Calculated properties

Compound, Symmetry, System, Functional, Remark, Substitutional energy [eV]
monoclinic Al4NaZr, No. 6, "zinc at the aluminum position (site 1 of 4), 1 in 16", PBEsol, -, 0.21
tetragonal AlGaP2, No. 115, "mercury at the gallium position, 1 in 8", LDA, doubtful: it includes the strain energy of another functional's geometry, 1.75
TaC, P63mc, "N substituting for C (site 1 of 2), 1 in 16", r2SCAN, doubtful, -1.54
TiSnS2Te2, P3m1, "Ga substituting for Sn, 1 in 4", optB88-vdW, doubtful: it includes the strain energy of another functional's geometry, -0.77
3C-silicon carbide, No. 216, "indium at the silicon position, 1 in 16", PBE+D3(BJ), doubtful: it includes the strain energy of another functional's geometry, 4.43
Ba2CaWO6, I4/m, "La substituting for Ba, 1 in 6", PW91, doubtful: it includes the strain energy of another functional's geometry, 0.28
orthorhombic NbO4Ru, No. 65, "nitrogen at the oxygen position (next to 2 Nb and 1 Ru), 1 in 16", PW91, doubtful: it includes the strain energy of another functional's geometry, 2.49
hexagonal SeTeW, No. 186, "molybdenum at the tungsten position, under -1.5% of biaxial strain in the (0001) plane, 1 in 8", PET-OMat-S+D3(BJ) (machine-learned potential), -, -0.51
orthorhombic Al8Ti3W, No. 38, "vanadium at the titanium position (site 2 of 3), 1 in 9", PBE, doubtful: it includes the strain energy of another functional's geometry, 0.73
TaSiC2, P63mc, "Al substituting for Si, 1 in 8", LDA, doubtful: it includes the strain energy of another functional's geometry, -0.21
rhombohedral GST124, No. 166, "lithium at the germanium position, 1 in 4", PET-MAD-S 1.6 (machine-learned potential), -, -1.49
trigonal CGeSi2, No. 156, "nitrogen at the carbon position, 1 in 9", PBEsol, -, -0.33
rock-salt LaSe, Fm-3m, "S substituting for Se, 1 in 16", PET-OMat-S (machine-learned potential), -, -0.30
rhombohedral Hf3O, No. 167, "selenium at the oxygen position, 1 in 8", r2SCAN, -, 5.52
monoclinic O8Si3Sn, No. 5, "indium at the silicon position (site 2 of 2), 1 in 6", PBE+D3, doubtful: it includes the strain energy of another functional's geometry, 6.57
trigonal gallium phosphide, No. 156, "lead at the gallium position, 1 in 18", PET-OMat-S (machine-learned potential), -, 1.93
Co9S8, I4/mmm, "Zn substituting for Co (7-fold site), 1 in 18", PBE, -, 1.16
orthorhombic silver copper sulfide, No. 62, "magnesium at the copper position, 1 in 8", PBEsol+D3, doubtful: it includes the strain energy of another functional's geometry, -0.32
CdZnSe2, R3m, "Ga substituting for Cd, 1 in 7", SevenNet-l3i5 (machine-learned potential), -, -0.16
orthorhombic MoNbSe8W2, No. 25, "sulfur at the selenium position (next to 2 Mo and 1 W), 1 in 16", MACE-MPA-0 (machine-learned potential), doubtful: it includes the strain energy of another functional's geometry, -0.24
trigonal Al5BN4P2, No. 156, "selenium at the phosphorus position (3-fold site), 1 in 8", r2SCAN, doubtful: it includes the strain energy of another functional's geometry, 1.46
ScAl3N4, Cm, "Hf substituting for Sc (site 2 of 2), 1 in 4", WC, doubtful: it includes the strain energy of another functional's geometry, 1.77
Ba2FeNbO6, P4/mmm, "Pb substituting for Ba, 1 in 6", PBEsol, not the ground state; doubtful, 4.10
B1 aluminum arsenide, -, "cadmium at the aluminum position, 1 in 16", PET-OMAD-S (machine-learned potential), -, 0.76